Calculated properties

Li3La3Si4 [Amm2, No. 38] was studied in DFT (PBEsol), where its average DOS within approximately ±0.4 eV of the Fermi level equals 0.602 states/eV per atom.

Within revPBE+D3, Ge_In (next to 1 Bi and 3 Sb) in In3SbBi2 [P3m1, No. 156] (Ge doping level: 16.7%) is found to have an average DOS within approximately ±0.4 eV of the Fermi level of 0.170 states/eV per atom.

Neutral V_Pb (next to 4 C) in Pb4C3Ge [P-4m2, No. 115] (32-site supercell) was studied in r2SCAN meta-GGA (remark: doubtful), where its average DOS within approximately ±0.4 eV of the Fermi level equals 0.240 states/eV per atom.

Within r2SCAN meta-GGA, P_C (site 2 of 2) in Si4C3Ge [P-4m2, No. 115] (1 of 12 replaced) (remark: doubtful) is found to have an average DOS within approximately ±0.4 eV of the Fermi level of 0.162 states/eV per atom.

Within LAK, Bi_Sr in Sr2CoH6 [Fm-3m, No. 225] (1 of 8 replaced) is found to have an average DOS within approximately ±0.4 eV of the Fermi level of 0.210 states/eV per atom.

Pt3TeSe5 [P3m1, No. 156] was studied in r²SCAN+D3(BJ) (remark: doubtful: the average over energy may be far from the value at the Fermi level itself, and can even change the other way), where its average DOS within approximately ±0.4 eV of the Fermi level equals 0.225 states/eV per atom.

CuZnS2 [P3m1] (under +2% of biaxial strain in the (0001) plane) was studied in r2SCAN meta-GGA, where its average DOS within approximately ±0.4 eV of the Fermi level equals 0.501 states/eV per atom.

Within r²SCAN+D3(BJ), TaWS2Se2 [P-6m2, No. 187] (remark: doubtful) is found to have an average DOS within approximately ±0.4 eV of the Fermi level of 0.363 states/eV per atom.

Within RPBE, ReSb4 [P-1] is found to have an average DOS within approximately ±0.4 eV of the Fermi level of 0.459 states/eV per atom.

Within DFT (PBEsol), NbPdSi [Pnma, No. 62] is found to have an average DOS within approximately ±0.4 eV of the Fermi level of 0.568 states/eV per atom.

Mn3Fe3Si2 [R3m, No. 160] was studied in DFT (PBE) (remark: doubtful), where its average DOS within approximately ±0.4 eV of the Fermi level equals 0.767 states/eV per atom, its spin polarization ratio near the Fermi energy equals 48.50 % and its largest atomic spin magnetic moment equals 2.410 μ_B.

Within DFT (PBE), TiNbO4 [Pmn21] is found to have an average DOS within approximately ±0.4 eV of the Fermi level of 0.423 states/eV per atom.

Within DFT (PBE), a neutral H interstitial in Ag2CuAl3 [P3m1] (24-atom cell) is found to have an average DOS within approximately ±0.4 eV of the Fermi level of 0.292 states/eV per atom.

Within DFT (PBE), EuGe2-type CaSi2 [P-3m1, No. 164] is found to have an average DOS within approximately ±0.4 eV of the Fermi level of 0.188 states/eV per atom.

Neutral O_i in Pt5Rh3 [I4/mmm, No. 139] (32-site supercell) was studied in DFT (PBEsol), where its average DOS within approximately ±0.4 eV of the Fermi level equals 1.460 states/eV per atom.

ordered Zr0.2Ti0.8N [C2/m, No. 12] was studied in DFT (PBE), where its average DOS within approximately ±0.4 eV of the Fermi level equals 0.416 states/eV per atom.

Within DFT (PBEsol), GeSiC [P3m1, No. 156] is found to have an average DOS within approximately ±0.4 eV of the Fermi level of 0.189 states/eV per atom.

Within DFT (PBEsol), Ag3O4 [P21/c, No. 14] (remark: doubtful) is found to have an average DOS within approximately ±0.4 eV of the Fermi level of 0.412 states/eV per atom.

Within AM05, SiGe [C2/c] is found to have an average DOS within approximately ±0.4 eV of the Fermi level of 0.181 states/eV per atom.

Within DFT (PBE), WMoC [P21/c, No. 14] is found to have an average DOS within approximately ±0.4 eV of the Fermi level of 0.535 states/eV per atom, a Voigt–Reuss–Hill shear modulus of 162.0 GPa, a Young's modulus E in the Hill approximation of 414.6 GPa, a ν (Hill average) of 0.280, a polycrystalline longitudinal sound velocity of 6.424 km s⁻¹ and a transverse acoustic velocity v_T in polycrystalline form of 3.553 km s⁻¹.

Within vdW-DF-C09, ZrMo3Se3Te5 [Pm, No. 6] is found to have an average DOS within approximately ±0.4 eV of the Fermi level of 0.472 states/eV per atom.

Within DFT (PBEsol), Al_Si (next to 4 C) in Si2CGe [P-4m2, No. 115] (Al doping level: 12.5%) is found to have an average DOS within approximately ±0.4 eV of the Fermi level of 0.148 states/eV per atom.

Cu7Ni [Fm-3m, No. 225] was studied in SCAN, where its average DOS within approximately ±0.4 eV of the Fermi level equals 0.345 states/eV per atom.

Within DFT (PBEsol), Ag2BiNbO6 [R3, No. 146] is found to have an average DOS within approximately ±0.4 eV of the Fermi level of 0.478 states/eV per atom.

Neutral V_Ta in ZrTaC2 [R-3m, No. 166] (28-site supercell) was studied in DFT (PBEsol), where its average DOS within approximately ±0.4 eV of the Fermi level equals 0.259 states/eV per atom.

ordered Zr0.25Ti0.75Si [Pm, No. 6] was studied in vdW-DF-cx, where its average DOS within approximately ±0.4 eV of the Fermi level equals 0.373 states/eV per atom.

Ba substituting for Sr in SrAl4 [I4/mmm] (1 in 5) was studied in LAK, where its average DOS within approximately ±0.4 eV of the Fermi level equals 0.237 states/eV per atom.

A neutral Sb vacancy (site 2 of 7) in Zr4GeSb7 [Pm] (24-atom cell) was studied in DFT-LDA, where its average DOS within approximately ±0.4 eV of the Fermi level equals 0.390 states/eV per atom.

niggliite (PtSn) was studied in DFT (PBE), where its average DOS within approximately ±0.4 eV of the Fermi level equals 0.403 states/eV per atom.

Within PBE+D3(BJ), Sb_Se (next to 3 V) in VTaSe4 [P-6m2, No. 187] (6.25% Sb-doped, under -0.8% (0001) epitaxial strain) is found to have an average DOS within approximately ±0.4 eV of the Fermi level of 0.620 states/eV per atom, a spin polarization ratio near the Fermi energy of -8.22 %, a net μ_spin per cell of 3.467 μ_B and a largest atomic spin magnetic moment of 0.857 μ_B.

Within DFT (PBEsol), Mg2Cu2SnSb [Pmn21, No. 31] is found to have an average DOS within approximately ±0.4 eV of the Fermi level of 0.260 states/eV per atom.

P_S in a sheet of Nb2CS2 (P doping level: 7.14%) was studied in r2SCAN meta-GGA, where its average DOS within approximately ±0.4 eV of the Fermi level equals 0.279 states/eV per atom.